[DFT (r2SCAN)] langasite-type NbGa3Sr3Si2O14: electron eff. mass (ab plane) = 8.0 m_e, me*[001] = 0.61 m_e
[DFT (r2SCAN)] Y-Mg-Rh compound YMg4Rh2 (space group P42/mnm, #136): unscreened plasma energy of the conduction electrons = 4.39 eV, lowest bare plasma energy over all polarisations = 4.15 eV, lowest volume plasmon energy Ep = 10.92 eV, plasmonic quality factor −ε1/ε2 at 633 nm = 0.56, solar absorptance of an opaque sample = 34 %, visible transmittance T_vis at a film thickness of 10 nm = 27 %
[r2SCAN+U] Rb2KUCl6 (space group C2/m): electron effective mass me* at 7° to [10−1] = 0.51 m_e, effective mass of electrons in the plane perpendicular to that direction = 0.58 m_e
[r2SCAN+rVV10] AlCuBr3Cl (space group P1, #1): Cu-site Vzz = -0.56 ×10²¹ V/m², EFG asymmetry parameter η at the Cu site = 0.62, magnitude of CQ(Cu) = 2.96 MHz, Cu NQR frequency ν_NQR (highest line) = 1.57 MHz, Al-site Vzz = -0.28 ×10²¹ V/m², EFG asymmetry parameter η at the Al site = 0.63